1. wurtzite AlN with Mg on 4.17% of the cation sites and Sn on 4.17% of the cation sites, stress-free, one quasi-random Al44Mg2Sn2N48 cell, lowest unconstrained path found for polarization reversal in 48 formula units: r²SCAN (remark: not checked against measurements) switching barrier 83.1 meV per formula unit
2. wurtzite polymorph of Al0.75Sc0.25N with P substituting for 8.33 of every 100 anions, σ = 0, Al36Sc12P4N44 SQS (one configuration), homogeneous P reversal, wurtzite → h-BN-like → inverted wurtzite: r²SCAN (remark: not checked against measurements) switching barrier 225.4 meV per formula unit, energy of the reversed state relative to the start, with the dopants left in place 35.5 meV per formula unit, spontaneous polarization (half the charge switched along c) 105.4 μC/cm²
3. MnP-type RhGe, r2SCAN-optimized geometry with lattice parameters b < a < c: r²SCAN + SOC + Boltzmann transport with a constant mean free path (remark: the same calculation in r2SCAN missed its lab check; so anisotropic that a polycrystal's value can lie far from the mean) apparent carrier density from the size of the mean Hall coefficient at 295 K 2.65 ×10²² cm⁻³, Hall mobility at 295 K per nm of mean free path 1.66 cm²/(V s)
4. interstitial H in amorphous Ga-Zn oxide (Ga:Zn = 5:1), 174-atom sample no. 2: DD-PBE0 + transition-state theory with r²SCAN prefactors (remark: a learned potential made the glass; the activation energy is too high, to judge by measurements) log10 of the defect's diffusivity in cm²/s (at 100 °C, Fermi level at the conduction band minimum, with trapping at charge -1) -29.8, log10 of the defect's diffusivity in cm²/s (at 200 °C, Fermi level at the conduction band minimum, with trapping at charge -1) -23.9, log10 of the defect's diffusivity in cm²/s (at 300 °C, Fermi level at the conduction band minimum, with trapping at charge -1) -20.1, log10 of the defect's diffusivity in cm²/s (at 400 °C, Fermi level at the conduction band minimum, with trapping at charge -1) -17.4
5. the aqueous cleavage of the Si-Si bond of Si(SiH3)(OH)2-SiH3 (a cluster model of silicon) by two HF, 3 further explicit waters, etchant at 1 mol/L, its parts already together, associative path: ωB97M-V/SMD//B3LYP-D4 (remark: this method missed its lab check) Gibbs energy barrier at 25 °C (largest rise from the reactants or any minimum reached first) 74.7 kJ/mol, log10 of the Eyring rate per bond in s⁻¹ (25 °C, 1 mol/L of preassociated etchant) -0.3
6. CH2F2 on clean Si(100)-p(2×2) with buckled dimers, associative (non-dissociative) adsorption at 0.85 nm⁻²: r²SCAN+rVV10 deformation energy of the surface 0.01 eV, deformation energy of the adsorbate 0.02 eV, interaction energy of the deformed adsorbate and surface -0.35 eV, nonlocal dispersion term of the adsorption energy -0.16 eV, zero-point energy change on adsorption 0.02 eV, highest harmonic wavenumber of the adsorbate 3133 cm-1
7. Co at the (11-21)[1-100] symmetric tilt grain boundary in hcp Ru, one solute atom per 0.84 nm²: GGA-PBEsol (remark: the same calculation in r2SCAN missed its lab check) segregation energy from a substitutional site in bulk Ru (negative if bound) (most stable site) -0.24 eV
8. dried a-SiO2 slab with a free OH coverage of 1.4 nm⁻² and strained Si exposed at the surface, surface Si atom (bonded to 3 O, and to O of the adsorbate; 1.1 Å below the adsorbate-free surface's top heavy atom) beside reacted CF3COOH (split into C2F3O2 (on Si) and H (on O)), surface concentration Γ = 0.69 nm⁻²: r²SCAN on r²SCAN+rVV10 geometries (remark: one small patch, and a learned potential made the glass; the surface is metastable, as it has a lower form; other products may be lower) Bader charge of Si (ground state) 3.22 e, Bader charge of Si (with the core hole, counting its charge) 3.45 e
9. a-InGaZnO4 (cooling rate 270 K/ps), Zn atom (bonded to 4 O at 1.90 to 2.11 Å) (the lower in coupling of 2 such), defect-free, melt-quenched sample 2: r²SCAN with semicore states (remark: such values missed their lab check; a learned potential made the glass) quadrupole coupling C_Q of ⁶⁷Zn -26.9 MHz
10. decomposition of chemisorbed or physisorbed AlH2F to surface-bound AlHF and H on Al/Ni-terminated NiAl(110): rev-vdW-DF2 (remark: this method puts whole depositions too far uphill) reaction energy (each species adsorbed separately) -0.11 eV
11. the gas-phase dissociation RhCp(C2H4)(CO)⁺ → RhCp(CO)⁺ + C2H4: ωB97M-V//ωB97X-D3(BJ) (remark: not checked against measurements) dissociation energy at 0 K 1.60 eV
12. SiO2-covered Si(001) (model #3), Si atom (bonded to 4 Si at 2.35 to 2.39 Å; 2.3 Å from the defect's centre; 3.3 Å into the Si from the interface) at a Si vacancy (charge -1; spin moment 1 μB; 4.8 Å into the Si from the interface) in a stack: HSE (remark: one small model of the interface; atoms move off their sites) intrinsic-atomic-orbital (IAO) charge of Si (ground state) -0.01 e
13. amorphous In-Ga-Zn oxide (In:Ga:Zn = 2:2:1), Zn atom (bonded to 4 O; 3.16 Å from the defect) at interstitial H (charge -1; as H on metal; nearest metals In at 1.8 Å, In at 2.0 Å, Ga at 2.8 Å, In at 3.1 Å and Zn at 3.2 Å): LAK on r²SCAN geometries (remark: such values missed their lab check; a learned potential made the glass; usually not the lowest form at this charge) quadrupole coupling C_Q of ⁶⁷Zn 29.6 MHz
14. substitutional Sb at a top-layer Al site of the Al-terminated RuAl(100) surface: r²SCAN+rVV10 on rescaled rev-vdW-DF2 geometries (remark: the same calculation in rev-vdW-DF2 missed its lab check on pure metals) substitution energy (Sb taken from gaseous SbH3 minus 3/2 H2, Al returned to solid Al) -1.29 eV, segregation energy (from the like site 5.8 Å deep, negative if this site is favored) -0.89 eV
15. Mn-doped polar orthorhombic HfO2 (Pca2₁) with Mn on 9.38% of cation sites and charge-compensating vacancies on 4.69% of O sites, zero external stress, random alloy modelled by one Hf29Mn3O61 SQS: r²SCAN (remark: not checked against measurements; the polar phase is strongly distorted) lattice constant a 5.196 Å, lattice constant b 5.052 Å, lattice constant c 5.080 Å
16. H2 bound to hydroxylated monoclinic ZrO2(-111), areal density of bridging OH 4.5/nm², associative (non-dissociative) adsorption at 0.75 nm⁻²: RPBE-D3//r²SCAN+rVV10 (remark: not checked against measurements) adsorption energy (negative if bound) -0.13 eV
17. polar orthorhombic (Pca21) Hf0.5Zr0.5O2, (001) film at -1% biaxial strain, one quasi-random Hf16Zr16O64 cell, uniform polarization reversal through the tetragonal structure: r²SCAN (remark: the same calculation in r2SCAN+rVV10 missed its lab check; real films switch at far lower fields) intrinsic coercive field from the path's steepest slope (forward) 15.0 MV/cm, intrinsic coercive field from the path's steepest slope (backward) 15.0 MV/cm
18. bare Ir(111) surface, Cl atom (bonded to 3 Ir of the surface) of reacted GeCl4 (split into Cl3Ge (on Ir) and Cl (on Ir)), surface concentration Γ = 0.98 nm⁻²: r²SCAN+rVV10 (remark: other products may be lower) shortest bond length Cl-Ir (to the surface) 2.48 Å, longest bond length Cl-Ir (to the surface) 2.50 Å, height above the adsorbate-free surface's top heavy atom 1.9 Å
19. bare NiSi(010), in the setting Pnma, whose b is the shortest axis, N atom (bonded to 3 C and Al) of intact adsorbed AlH3(NMe3), coverage 0.89 per nm²: PBEsol ΔSCF on r²SCAN+rVV10 geometries (remark: its lab check passed, but had no case like this; the thin slab distorts; the surface is metastable, as it has a lower form; at best metastable, as a reacted form is lower; the hole is probably overscreened in this small cell) core-level N 1s binding energy (from the Fermi level, calibrated to one measured line) 402.13 eV
20. NH2/NH-terminated amorphous Si3N4 (4.3 NH2/nm², 4.3 NH/nm²), reaction [C5H7O2]* + HfCpCl3 → Cl* + [C5H7O2]Hf(C5H5)Cl2 (HfCpCl3 = trichloro(cyclopentadienyl)hafnium) at a full inhibitor layer of acetylacetone (enol) (bound by Hacac + NH2* → C5H7O2* + NH3; 3.4 per nm²), less one molecule per cell,, surface cell area 1.16 nm²: optB88-vdW//r²SCAN+rVV10 (remark: not checked against measurements; its edge-sharing tetrahedra may be unusually reactive; one patch of a glass that a learned potential made; the slab has a lower form) transition-state energy (relative to the separated reactants) 1.13 eV, activation barrier (from the adsorbed state) 2.27 eV, reaction energy (from the separated reactants to the adsorbed products) -1.24 eV, reaction energy (from the separated reactants to the separated products) -0.05 eV
21. surface reaction Al(CH3CH(CH2)CH3)2I(ads) → Al(CH3CH(CH2)CH3)2(ads) + I(ads) on Al3Ta(110) with Al termination: r²SCAN+rVV10//rev-vdW-DF2 (remark: this method puts whole depositions too far uphill) reaction energy (each species adsorbed separately) 0.17 eV
22. amorphous In2O3, In atom (bonded to 5 O; 3.54 Å from the defect) at interstitial H (charge -1; as a hydroxyl; nearest metals In at 2.6 Å, In at 2.7 Å, In at 2.7 Å, In at 3.2 Å and In at 3.2 Å): r²SCAN (remark: not checked against measurements; a learned potential made the glass; it may ionize in a larger cell; metals trap two of the electrons, and in HSE06 such forms are almost never as stable as charge +1; includes a lasting rearrangement of the glass; without the cell's charged background, about 0.2 eV higher per unit of positive charge; with the core hole its sign may differ) initial-state In 1s binding-energy shift (relative to its element's mean in the defect-free film) -0.19 eV, initial-state In 1s binding-energy shift (relative to the same atom without the defect) 0.10 eV
23. gas-phase DEA reaction GeHBr3 + e⁻ → GeBr3⁻ + H: PBE0-D3(BJ)//ωB97X-D3(BJ) (remark: not checked against measurements) thermochemical threshold energy at 0 K -0.74 eV
24. F-terminated m-ZrO2(-111) (18.0 F nm⁻²), reaction Zr* + 4 F* + 2 HNMe2(g) → Zr vacancy + ZrF2(NMe2)2(g) + 2 HF(g) at a top Zr atom (originally bonded to already come out onto the surface, 6.4 Å from its site, and has 6 F), after surface restructuring, in a cell of 1.33 nm²: ωB97M-V//r²SCAN+rVV10 (remark: r2SCAN+rVV10 missed its lab check on which materials etch; the surface has many rebuilt forms, and lower ones may exist; the surface is metastable, as it has a lower form) overall reaction energy per atom removed 4.88 eV
25. amorphous phase of In-Ga-Zn-O with 3:1:2 cation stoichiometry, Zn atom (bonded to 5 O; 3.47 Å from the defect) at an O vacancy (charge +2; the missing O was bonded to 2 In and 1 Ga; nearest metals Ga at 2.4 Å, In at 2.6 Å, Ga at 3.2 Å, In at 3.3 Å and Zn at 3.4 Å): HSE06 on r²SCAN geometries (remark: such values missed their lab check; a learned potential made the glass; the sign means little, as η is near 1) quadrupole coupling C_Q of ⁶⁷Zn -22.1 MHz
26. graphite(0001), one impact of a neutral 14 eV Ar atom, incident at 60° from the normal, on a line that passes 1.62 Å from C at the top and 0.99 Å from C at the top, slab at 0 K, depths below the host's highest atom, negative above it: r²SCAN molecular dynamics (remark: one trajectory, not a mean) kinetic energy of the slab (at 51.2 fs) 1.48 eV, kinetic energy of the slab (at 70.5 fs) 1.91 eV, kinetic energy of the slab (at 89.8 fs) 2.05 eV, kinetic energy of the slab (at 109 fs) 1.97 eV, kinetic energy of the slab (at 128.2 fs) 1.60 eV, kinetic energy of the slab (at 170.3 fs) 2.31 eV
27. I⁺ fragment ion production via e⁻ + HfOI2 → HfOI + I⁺ + 2e⁻ in the gas phase: B2GP-PLYP-D3(BJ)//ωB97X-D3(BJ) (remark: not checked against measurements; includes a large, rough spin-orbit shift) thermochemical threshold energy at 0 K 13.93 eV
28. an isolated pair of neutral Ru and La atoms, lowest electronic state found, spin-unrestricted: scalar-relativistic r²SCAN net number of unpaired spins (0.35 Å apart) 1, net number of unpaired spins (0.4 Å apart) 1, net number of unpaired spins (0.45 Å apart) 1, net number of unpaired spins (0.5 Å apart) 1, net number of unpaired spins (0.6 Å apart) 5, net number of unpaired spins (0.8 Å apart) 3
29. Re on W's site in free-standing monolayer WSe2 (2H) under 2% biaxial tension: HSE (remark: a hybrid suits the metal reservoir poorly; a lower bound, as the guest's own compounds aren't counted; not checked against measurements) formation energy when neutral (W-rich, with Re from hcp Re) 1.44 eV, formation energy when neutral (Se-rich, with Re from hcp Re) -0.47 eV
30. the gas-phase dissociative ionization e⁻ + Co(CO)2(NO)(OH2) → Co(CO)2(NO) + H2O⁺ + 2 e⁻: B2GP-PLYP-D3(BJ)//ωB97X-D3(BJ) (remark: not checked against measurements) thermochemical threshold energy at 0 K 13.04 eV
31. gas-phase dissociation Co(CO)(NO)(SMe2) → Co(NO)(SMe2) + CO: B2GP-PLYP-D3(BJ)//ωB97X-D3(BJ) (remark: not checked against measurements) bond dissociation energy at 0 K 1.64 eV
32. homogeneous gas reaction in which Si(CH3)4 and AlH3 swap ligands to yield SiH(CH3)3 and AlH2(CH3): PBE0-D3(BJ)//ωB97X-D3(BJ) (remark: not checked against measurements) activation enthalpy at 298 K (from separated reactants, singlet path) 76.2 kJ/mol